B2 NiMn in Pm-3m, -1.6% [110] uniaxial strain by HSEsol => computed electronic band gap 0.00 eV; vs experiment: unstrained NiMn (L1_0, P4/mmm): band gap 0 eV (a metal, no gap)
ScTaO$_4$ in I4$_1$md by TASK => electron band mass 1.06 m₀
CsKSe in P4$_2$/mmc by MACE-MPA-0 (machine-learned potential) => lowest zone-centre optic mode frequency (negative when imaginary) 22.94 cm⁻¹
Mg$_5$PdGa in P4/mmm by DFT (PBEsol) => mean density of states in a window of roughly ±0.2 eV centred on E$_F$ 0.326 states/eV per atom